DFT results

crystal & space group & system & method & remark & electron work function [eV] \\
\hline
Y3C & - & (11-20)-cut slab, approximately 7 Å thick & r2SCAN & - & 2.84 \\
W2TaS4Se2 & Cm, #8 & two-dimensional crystal, 2-layer stack & LDA & doubtful & 5.70 \\
TiGa & I41/amd & (001) surface, 19.2 Å film & HSE06 & - & 3.71 \\
Ni3CoFe2 & Cmmm, #65 & (010) face, 15.7 Å thick & WC & - & 4.34 \\
Hf2S3Te & - & As substituting for Te in a sheet, 1 in 6 & r2SCAN & - & 5.60 \\
Cu4Pd4Pt & I4/mmm, #139 & (001) face, 5.6 Å thick & r2SCAN+rVV10 & - & 5.01 \\
WN2 & P6422 & (11-20) surface, 12.6 Å film & LDA & - & 5.30 \\
PdSrSi & P213, #198 & (001) face, 9.7 Å thick & HSE06 & - & 3.23 \\
Ni4Ru & I4/m, #87 & (110) face, 11.9 Å thick & r2SCAN & - & 4.65 \\
Al2Ag5 & R-3m, #166 & (0001) face, 15.8 Å thick & r2SCAN & doubtful & 4.48 \\
Ga2La5 & Ibam, #72 & (010) face, 15.0 Å thick & r2SCAN & - & 2.54 \\
MgRh2Zn2 & - & (100) film, about 14 Å thick (on the ordered crystal's own axes), with Cd for the outermost Zn & HSE12s & - & 4.00 \\